First-principles data

At the r2SCAN+rVV10 level, NaTaWN4 (Pmn21) shows a heat of formation of -0.81 eV atom⁻¹.
At the r²SCAN level, Rh3PtAl4 (P4/mmm) shows a modulus of elasticity in shear of 88 GPa and a Young's modulus of 232 GPa.
At the r²SCAN level, Ru<sub>2</sub>SiO<sub>6</sub> (P2<sub>1</sub>) shows a ρ<sub>calc</sub> of 5.47 g/cm³, a signed distance to the hull of all other phases (positive above) of 52 meV atom⁻¹, a cohesive energy per atom of 5.56 eV atom⁻¹ and an electronic density of states at the Fermi level N(E<sub>F</sub>) of 0.24 per eV per atom.
According to r2SCAN+U, Na2CuCoF7 (C2/c) has a heat of formation of -2.41 eV atom⁻¹.
At the r2SCAN+rVV10 level, a (11-20)-oriented surface of In<sub>2</sub>SnTe (R3m) shows a γ<sub>surf</sub> of 0.41 J/m².
According to r²SCAN, Na3AlOs2Si2O12 (I41/acd) has a heat of formation of -2.17 eV atom⁻¹.
According to r²SCAN, YMoN<sub>2</sub> (Pnma) has a ρ<sub>calc</sub> of 7.37 g/cm³, a cohesive energy per atom of 6.14 eV atom⁻¹ and an electronic density of states at the Fermi level N(E<sub>F</sub>) of 0.076 per eV per atom.
According to r²SCAN, HfMoCo<sub>4</sub>Al<sub>2</sub> (P4/mmm) has a bulk elastic modulus of 195 GPa.